With PET-OMAD-S (machine-learned potential), we obtain for Hf3NbN4 (space group I4/mmm) an elastic constant C44 of 93.87 GPa, a Poisson's ratio νH in the Hill approximation of 0.269, a polycrystalline longitudinal sound velocity of 5.885 km/s, a transverse acoustic velocity vT in polycrystalline form of 3.307 km/s and a ΘD (elastic) of 490.1 K.

With PET-OMAD-S (machine-learned potential), we obtain for Sr2GaNbO6 (space group I4/m) (remark: doubtful: the cell is unstable against strain in DFT) an elastic constant C44 of 47.50 GPa, a Poisson's ratio νH in the Hill approximation of 0.322, a polycrystalline longitudinal sound velocity of 6.525 km/s, a transverse acoustic velocity vT in polycrystalline form of 3.342 km/s and a ΘD (elastic) of 484.5 K.

Calculations on TiAl3-type TaPt3 with MACE-MPA-0 (machine-learned potential) yield an elastic constant C44 of 147.2 GPa, a Poisson's ratio νH in the Hill approximation of 0.331, a polycrystalline longitudinal sound velocity of 4.732 km/s, a transverse acoustic velocity vT in polycrystalline form of 2.379 km/s and a ΘD (elastic) of 315.9 K.

Calculations on Ti2Ta5Mo (space group #139) with PET-OMAD-S (machine-learned potential) yield an elastic constant C44 of 29.23 GPa, a Poisson's ratio νH in the Hill approximation of 0.421, a polycrystalline longitudinal sound velocity of 3.846 km/s, a transverse acoustic velocity vT in polycrystalline form of 1.418 km/s and a ΘD (elastic) of 186.8 K.

With MACE-MPA-0 (machine-learned potential), we obtain for LaScNi2Sn2 (space group P-3m1) an elastic constant C44 of 39.39 GPa, a Poisson's ratio νH in the Hill approximation of 0.285, a polycrystalline longitudinal sound velocity of 4.470 km/s, a transverse acoustic velocity vT in polycrystalline form of 2.450 km/s and a ΘD (elastic) of 293.6 K.

Calculations on BaFe2C2 (space group #139) with MACE-MPA-0 (machine-learned potential) yield an elastic constant C44 of 23.90 GPa, a Poisson's ratio νH in the Hill approximation of 0.294, a polycrystalline longitudinal sound velocity of 5.435 km/s, a transverse acoustic velocity vT in polycrystalline form of 2.937 km/s and a ΘD (elastic) of 401.6 K.

Calculations on Sc3FeRh2 (space group #123) with HSE03 (remark: doubtful) yield an elastic constant C44 of 23.98 GPa, a Poisson's ratio νH in the Hill approximation of 0.392, a polycrystalline longitudinal sound velocity of 4.771 km/s, a transverse acoustic velocity vT in polycrystalline form of 2.015 km/s and a ΘD (elastic) of 264.3 K.

Calculations on Hf5TiSn2 (space group #139) with PET-OMat-S (machine-learned potential) yield an elastic constant C44 of 66.37 GPa, a highest zone-center phonon frequency of the computed cell of 166.9 1/cm, a Poisson's ratio νH in the Hill approximation of 0.357, a polycrystalline longitudinal sound velocity of 3.596 km/s, a transverse acoustic velocity vT in polycrystalline form of 1.696 km/s and a ΘD (elastic) of 205.3 K.